First-principles data

r²SCAN predicts that a free-standing 2D crystal of AsSbSe2Te (2L, parallel orientation, Se eclipsing Se) (remark: doubtful) has an electron affinity of 4.93 eV.
HSE predicts that a free-standing 2D crystal of InS (indium monosulfide) (two monolayers stacked with a 180° twist, sulfur above indium) has an IP of 6.59 eV.